{"compound": "bare NiSi(010), in the setting Pnma, whose b is the shortest axis", "system": "surface Ni atom (bonded to 5 Si, and to Si of the adsorbate; level with the adsorbate-free surface's top heavy atom) beside reacted Si2H6 (split into H4Si2 (on Ni) and 2 × H (on Si)), coverage 0.89 per nm²", "method": "r2SCAN on r2SCAN+rVV10 geometries", "remark": "the thin slab distorts; the surface is metastable, as it has a lower form; other products may be lower", "Ni Bader charge (ground state) [e]": -0.39, "QTAIM charge of Ni in the presence of the core hole, including the hole's charge [e]": -0.04}